First-principles data

HSE06 on r2SCAN geometries predicts that a Ga atom (bonded to 4 O; 3.86 Å from the defect) at an O vacancy (charge +2; the missing O was bonded to 1 In, 1 Ga and 1 Zn; nearest metals Ga at 1.8 Å, Zn at 1.8 Å, In at 2.2 Å, Zn at 2.8 Å and Zn at 3.3 Å) in low-density non-crystalline InGaZnO₄ (mass density 5.53 g/cm³) (remark: such values missed their lab check; a learned potential made the glass) has a ⁷¹Ga quadrupole coupling constant (C_Q) of 21.0 MHz.